[r2SCAN+rVV10] amorphous SiO2 with 4.1 OH per nm², C atom (in a molecule with no bond to the surface; bonded to 3 H and O) of intact adsorbed Hf(MeCp)2Me(OMe), coverage 0.69 per nm² (remark: one small patch, and a learned potential made the glass; the surface is metastable, as it has a lower form): d_C-H = 1.09 Å, d_C-O = 1.42 Å, height above the topmost non-hydrogen atom of the adsorbate-free surface = 2.0 Å